Calculated properties

DFT (LDA) predicts that InSnSb [P3m1] has a computed bandgap of 0.00 eV.

DFT-PBEsol gives RbBS3(001) surface [P2_1/c] (8.4 Å thick film) a computed bandgap of 2.21 eV.

DFT-r2SCAN gives a (010) thin film of CaMg5Sn6 (t_film ≈ 14 Å, surface ∥ parent {110}_tet, Ag replacing the outermost Mg) a computed bandgap of 0.00 eV.

DFT-HSE06 gives Mg5Rh6Sn(010) surface [Cmmm] (6.6 Å thick film) a computed bandgap of 0.00 eV.

DFT (LDA) gives a (0001) film of Rh (about 13 Å thick) a computed bandgap of 0.00 eV.

r2SCANh gives ordered ZrSe1.75S0.25 [R3m] a computed bandgap of 0.81 eV.

DFT-HSE06 gives a (001) thin film of ordered Sc0.6Ga0.4N (thickness ≈ 8 Å, indexed as {110} in the underlying cubic cell) a computed bandgap of 0.90 eV.

HSE12s+SOC gives a (001) film of ThC (about 8 Å thick, with Nb for the outermost Th) a computed bandgap of 0.00 eV.

DFT-PBEsol predicts that CoCu3In6 [P3m1] has a computed bandgap of 0.00 eV.

SOGGA predicts that Ca8RhAg2(110) surface [C2/m] (10.0 Å thick film) has a computed bandgap of 0.00 eV.

HISS gives a (11-20) thin film of Y2PtAs2 (~8 Å thick, indexed on the ordered crystal's axes, outermost Pt replaced by Ni) a computed bandgap of 0.49 eV.

DFT-PBEsol predicts that ordered AlAs0.5Sb0.5(110) surface [Amm2] (7.7 Å thick film) has a computed bandgap of 0.00 eV.

HISS gives CoCu3(010) surface [C2/m] (6.1 Å thick film) a computed bandgap of 0.00 eV.

HISS predicts that Mo2C(11-20) surface [R-3m] (10.4 Å thick film) has a computed bandgap of 0.00 eV. As measured, bulk Mo2C (hexagonal, L'3 type, P63/mmc) has a band gap of 0 eV (a metal, no gap).

HISS+SOC gives Ba3Se2Po(11-20) surface [P-3m1] (9.5 Å thick film) a computed bandgap of 2.08 eV.

DFT (LDA) gives Cu2Au7 [P-31m] a computed bandgap of 0.00 eV.